optB88-vdW//rev-vdW-DF2 run on CH3CNHCH3 adsorbed on Ru(10-15) (remark: the same calculation in rev-vdW-DF2 missed its lab check) finished: formation energy taking CH4(g), NH3(g) and H2(g) as reference states = 1.43 eV
r2SCAN+rVV10//rev-vdW-DF2 run on NH2 adsorbed on the Mo (111) facet (remark: the same calculation in rev-vdW-DF2 missed its lab check) finished: reaction energy of formation from gaseous NH3 and gaseous H2 = -1.33 eV